Calculations on V_O–S complex near the a-SiO2/a-InGaZnO4 interface, model 2 (a-InGaZnO4 side of interface 2, d = 1.3 Å) with HSE06 (remark: one site in one model; a lower structure may be missing; includes a wider rearrangement of the stack; an unsure charge correction; its depth differs with its charge; not checked against measurements) yield a binding energy (positive if bound) relative to a free S atom (Fermi level at the VBM of amorphous InGaZnO4) of 6.30 eV and a binding energy (positive if bound) relative to a free S atom (Fermi level at mid-gap of amorphous InGaZnO4) of 3.68 eV. With HISS, we obtain for a Si dangling bond (backed by two Ge and one O) with added S near the interface of HfO2/SiO2 on Si0.75Ge0.25(001) strained to Si (0.4 Å into the Si0.75Ge0.25 from interface 4, the lower (001) face of Si0.75Ge0.25 against SiO2) (remark: one site in one model; the site was built around H, so may be tight; a lower structure may be missing; not checked against measurements) a binding energy (positive if bound) relative to a free S atom (charge 0 before and after) of 3.75 eV, a binding energy (positive if bound) relative to a free S atom (charge -1 before and after) of 4.72 eV, a binding energy (positive if bound) relative to a free S atom (Fermi level at the VBM of Si0.75Ge0.25) of 3.68 eV, a binding energy (positive if bound) relative to a free S atom (Fermi level at mid-gap of Si0.75Ge0.25) of 4.27 eV and a binding energy (positive if bound) relative to a free S atom (Fermi level at the CBM of Si0.75Ge0.25) of 4.72 eV.